GW (G0W0@HSE06) run on trigonal MgHg2Zn3S6 (space group P3m1, no. 156) finished: calculated lowest direct bandgap = 2.156 eV